DFT results

crystal & space group & theory & remark & result \\
\hline
La2CuCoO6 & R-3 & r²SCAN+U and PBEsol+U & has imaginary modes & ε$_{inf}$ 22.7; refr. index 4.76; double refraction 0.001; reflectivity below the band gap 0.426; electronic polarisability 24.4 Å³ per formula unit; highest infrared-active longitudinal optical mode frequency 587 cm-1 \\
alpha-Bi$_{2}$Mo$_{3}$O$_{12}$ & - & DFT-HSE06 & - & ε$_{inf}$ 4.75; refr. index 2.18; double refraction 0.130; reflectivity below the band gap 0.137; electronic polarisability 31.8 Å³ per formula unit \\
Cu$_{2}$GaF$_{6}$ & Pnnm, no. 58 & DFT-HSE06 & - & ε$_{inf}$ 5.25; refr. index 2.29; double refraction 1.768; reflectivity below the band gap 0.154; electronic polarisability 15.9 Å³ per formula unit \\
Sr$_{4}$Ru$_{2}$O$_{9}$ & P321, no. 150 & r²SCAN and HSE06 & - & ε$_{inf}$ 4.22; vibrational part of the static dielectric constant 9.43; refr. index 2.05; double refraction 0.038; reflectivity below the band gap 0.119; electronic polarisability 27.0 Å³ per formula unit \\